We ran r2SCAN-L on YNi2SiGe [P4/nmm] (1 + 1 superlattice) and found that its average DOS within approximately ±0.4 eV of the Fermi level is 0.527 states/eV per atom.
When SnSi₂Ge₂C [Pm, No. 6] (superlattice, 1/1 stacking) is calculated with TASK (remark: doubtful: differences from other cells or methods may come from unequal k-meshes, smearings or other settings), the average DOS within approximately ±0.4 eV of the Fermi level is 0.085 states/eV per atom.
We ran vdW-DF2 on Li2RuIrNi2Ga2 [P-4m2] (1 + 1 superlattice) and found that its average DOS within approximately ±0.4 eV of the Fermi level is 0.637 states/eV per atom.
We ran LDA+SOC on Hf₂AgN [P6₃/mmc, No. 194] and found that its average DOS within approximately ±0.4 eV of the Fermi level is 0.544 states/eV per atom.
When TmPdSb [F-43m] is calculated with PBEsol+U (remark: doubtful: the run may have ended in a false, metastable or unconverged electronic or spin state), the average DOS within approximately ±0.4 eV of the Fermi level is 1.678 states/eV per atom, the spin polarisation near the Fermi level is -76.77 % and the maximum local spin moment is 1.568 μ_B.
When PdTeSe [P3m1, No. 156] (superlattice, 3/3 stacking) is calculated with DFT (LDA), the average DOS within approximately ±0.4 eV of the Fermi level is 0.468 states/eV per atom.
When TaTi [P4/nmm, No. 129] (superlattice, 2/2 stacking) is calculated with DFT (r2SCAN), the average DOS within approximately ±0.4 eV of the Fermi level is 1.617 states/eV per atom.
When Nb3Rh [Pm-3n] is calculated with DFT (LDA), the average DOS within approximately ±0.4 eV of the Fermi level is 0.943 states/eV per atom.
We ran DFT (PBEsol) on ordered Pd₃Se₀.₅S₀.₅ [C2/m, No. 12] (superlattice, 2/2 stacking) and found that its average DOS within approximately ±0.4 eV of the Fermi level is 0.574 states/eV per atom.
We ran hybrid DFT (HSE06) on TaCo2Al [Fm-3m] and found that its average DOS within approximately ±0.4 eV of the Fermi level is 0.212 states/eV per atom, its spin polarisation near the Fermi level is 41.14 %, its Hill-averaged shear modulus GH is 127.2 GPa, its Young's modulus E in the Hill approximation is 314.0 GPa, its elastic stiffness constant C11 is 321.5 GPa and its elastic stiffness constant C12 is 134.5 GPa.
We ran DFT (PBEsol) on Sc4CuAuZnAl [P3m1] (3 + 3 superlattice) and found that its average DOS within approximately ±0.4 eV of the Fermi level is 0.869 states/eV per atom.
We ran hybrid DFT (HSE06) on TaRuGe [Pnma, No. 62] and found that its average DOS within approximately ±0.4 eV of the Fermi level is 0.440 states/eV per atom.